Crystal	Space group	Case	Theory	Frequency at which the normalised accumulated lattice thermal conductivity for 100 nm crystallites reaches 50% [1/cm]	Frequency at which the normalised accumulated lattice thermal conductivity for 100 nm crystallites reaches 90% [1/cm]
Al1 O3 Sn1	#162	at T = 300 K	DFT (r2SCAN)	87	327